Computed values

crystal	space group	case	functional	ionization potential [eV]
MgCd$_2$STe$_2$ (010) surface	Imm2, #44	13.2 Å thin film	HISS	6.3